Simulation summary

Calculations on a neutral La vacancy in rock-salt LaSb in Fm-3m (32-atom cell, Sb-rich) with PBE yield an energy of formation of 2.86 eV.

With PBEsol, we obtain for the neutral O interstitial in MoZrN2 in P-6m2, hexagonal (32-atom simulation cell, with respect to the elemental phases) an energy of formation of -1.27 eV.

Calculations on the neutral H interstitial in AlNi in R-3m, rhombohedral (+1.6% biaxial strain in the (0001) plane (cubic {111}), 32-atom supercell, Al-rich conditions) with LDA (remark: doubtful: it includes the strain energy of another functional's geometry) yield an energy of formation of -0.23 eV.

With r2SCAN, we obtain for a neutral Li-site vacancy (next to 4 Au and 4 Li) in AuLi2Ge in F-43m, cubic (32-atom simulation cell, with respect to the elemental phases) an energy of formation of 1.26 eV.